Calculations on Si-site Cu (site 5 of 8) in 24R-carborundum [R3m] (3.12% Cu) with PBEsol+DMFT yield a largest lasting moment of a d shell in the paramagnet of 0.025 μB and a largest instantaneous moment of a d shell of 0.429 μB.
With HSE06+D3(BJ), we obtain for a two-dimensional structure of vanadium(IV) selenide [Cmce] (2 layers) (remark: doubtful) an electron affinity of 5.4 eV.
Calculations on the (0 0 1) face of Hf₂Zr₂C₃ [P1̄] (11.2 Å film) with hybrid DFT (HSE06) (remark: doubtful: it includes the strain energy of another functional's geometry) yield a surface energy of 2.2 J/m².
With MVS, we obtain for the (0 0 1) face of WPt₂ [Cmcm] (11.3 Å film) a work function of 5.2 eV.
Calculations on SrCaMg8Ge6 [I4/mmm] with vdW-DF3-opt1 yield a density of states within about 0.4 eV of the Fermi level of 0.201 states/eV per atom.
Calculations on Ag₂In₂Sn [P4/mbm] with PBEsol+D3(BJ) (remark: doubtful) yield a density of states within about 0.2 eV of the Fermi level of 0.466 states/eV per atom.
With MACE-MPA-0 (machine-learned potential), we obtain for Hf₃Ti₂C₅ [Immm] a volume of 12 Å³ per atom.
With DFT-PBEsol, we obtain for a neutral H interstitial defect in NaSrVF₆ [P312] (27-atom cell, from the pure elements) a defect formation energy of 1.7 eV.